| formula | space group | functional | result |
|---|---|---|---|
| OsRb2Br4Cl2 | C2/m, No. 12 | r2SCAN+rVV10 | size of the spin moment per osmium atom with spin-orbit interaction included 1.07 μ_B |
| Mn2Cu4InSn | R-3m | DFT (r2SCAN) | size of the spin moment per manganese atom with spin-orbit interaction included 3.95 μ_B; total spin magnetization with SOC 8.02 μB per formula unit |
| Cr3FrS5 | C2/m, No. 12 | DFT (r2SCAN) | size of the spin moment per chromium atom with spin-orbit interaction included 2.74 μ_B; total spin magnetization with SOC 3.00 μB per formula unit |
| ReLiNaF6 | P-31c, No. 163 | DFT (r2SCAN) | size of the spin moment per rhenium atom with spin-orbit interaction included 1.45 μ_B; total spin magnetization with SOC 2.94 μB per formula unit |